Compound, System, Functional, Remark, in-plane infrared intensity I_x + I_y per cell [km/mol]
α-cristobalite SiO2(101) with 4.9 single silanols per nm², "band of the Si-O stretch of O bonded to Hf and Si (mixed with the Hf-O stretch of O bonded to Hf and Si; one mode per cell) at the reacting site after the step O-H* + HfCp2Cl2 → O-Hf(C5H5)2Cl* + HCl, 1.6 nm² cell", DFT (PBEsol), "not checked against measurements; the product may have lower forms; rough, from few k-points", 5.4
"clean, 2×1-reconstructed (001) face of silicon", "band of the scissor of GeH2 bonded to two Ge (mixed with the scissor of GeH2 bonded to Ge; one mode per cell) at the reacting site after the step Ge2H6(g) → Ge2H5* + H* (at the two atoms of one dimer (bare Ge and bare Ge)), in-plane cell area of 2.4 nm²", DFT (PBEsol), "not checked against measurements; the product may have lower forms; rough, from few k-points", 120